DFT results

Crystal, Method, Result
D019 Al₃Y, HISS, average DOS within approximately ±0.2 eV of the Fermi level 0.271 states/eV per atom
inverse Heusler NiFe₂Si, optB88-vdW, average DOS within approximately ±0.2 eV of the Fermi level 0.982 states/eV per atom; average Fermi velocity 2.784 10⁵ m/s; spin polarization near E_F -50.39 %; largest on-site spin moment 2.510 μ_B